V_O + 2H near the interface of a-Al₂O₃ on bixbyite In₂O₃(001), 2.4 Å into the bixbyite In2O3 from interface 1
functional: HISS
remark: one site in one model; the passivant doesn't stay bonded at the defect; a nearby site is lower; a lower state of another sort isn't counted; its depth differs with its charge; the same calculation in HSE06 missed its lab check
ε(+4/+2) − E_VBM of bixbyite In₂O₃: 2.55 eV